With DFT-HSE06, we obtain for MnFe3S4 (P-42m) a mean atomic volume of 22 Å3/atom.
With DFT-HSE06, we obtain for Ag$_{2}$SbGaSe$_{4}$ (Aem2) (remark: doubtful: it includes the strain energy of another functional's geometry) a total energy with respect to the I$\bar{4}$-ordered phase of 26.98 meV atom⁻¹.
Calculations on BaBi$_{2}$ (C2/m) with DFT-PBEsol (remark: doubtful) yield a density of electronic states g(E) within roughly 0.2 eV on either side of the Fermi level of 0.418 states/eV per atom.
With DFT-PBEsol, we obtain for Ga3Al4As6Sb (Imm2) a ΔE$_{f}$ of -0.3 eV per atom.
Calculations on BaMgAg2V2O8 (P-3) with LAK yield a harmonic mean of the directional hole effective masses of 2.210 m_0.
In experiments on KTaO3 (Pm-3m), the band gap is 3.5 eV (n-type). Calculations on cubic potassium tantalate with DD-PBE0 yield a calculated bandgap of 3.6 eV.
Calculations on MgHg$_{2}$Te$_{3}$ (P$\bar{3}$m1) with M06-SX yield a calculated bandgap of 0.0 eV.
With DD-RSH-CAM, we obtain for ordered CsI$_{1.5}$Br$_{0.5}$ (C2/m) a calculated bandgap of 2.7 eV.